Task: estimate the r2SCAN on r2SCAN+rVV10 geometries result for the reaction Si-O + H2 → Si-H + H-O of one molecule with one Si-O bond in La2Si2O7 glass (at one 1.63 Å bond picked as typical, with the attacked Si bonded to 4 O, and the leaving O to 1 Si and 2 La at angles of 103° and 134° to the bond) (remark: barely checked against measurements; a learned potential made the glass; other bonds change too; probably about 0.2 eV too low, to judge by coupled cluster on molecules; the search is unsure in glasses with a metal; the highest of 2 saddles).
Answer: transition-state energy (relative to the free gas and the empty glass) 2.66 eV

Task: estimate the CCSD(T)//ωB97X-D3(BJ) result for gaseous CrO2Et2 (name: diethyldioxochromium) (remark: not checked against measurements).
Answer: adiabatic electron affinity 2.34 eV

Q: What does r2SCAN+rVV10 give for an In atom (in C6H18ClInSbSi2; bonded to Cl and Sb, and to 2 O of the surface) of the adsorbed product of the step O-InCl2* + Sb(SiMe3)3 → O-InCl(Sb(SiMe3)2)* + SiMe3Cl (earlier: InCl3 monomer binds at O-H and loses Cl as HCl) on α-cristobalite SiO2 (101) with silanol number αOH = 4.9 nm⁻² (single silanols) (coverage 0.61 per nm²) (remark: the product may have lower forms)?
A: The bond length In-Cl is 2.39 Å, the bond length In-Sb is 2.72 Å, the shortest bond length In-O (to the surface) is 2.03 Å, the longest bond length In-O (to the surface) is 2.33 Å and the height above the adsorbate-free surface's top heavy atom is 1.1 Å.

Q: What does ωB97M-V//ωB97X-D3(BJ) give for the reaction of AlF2I with HI to form AlFI2 and HF in the gas phase?
A: The Eckart tunneling factor at the highest transition state (100 °C) is 1, the Eckart tunneling factor at the highest transition state (200 °C) is 1, the Eckart tunneling factor at the highest transition state (300 °C) is 1 and the Eckart tunneling factor at the highest transition state (400 °C) is 1.